Computed values

MoNi3 (Pmmm); LDA (remark: doubtful: it includes the strain energy of another functional's geometry); relative total energy (Pmmn phase taken as zero) 101.0 meV per atom
PtCu (C2/m, monoclinic); PET-OMat-S (machine-learned potential); relative total energy (Pmmn phase taken as zero) -22.67 meV per atom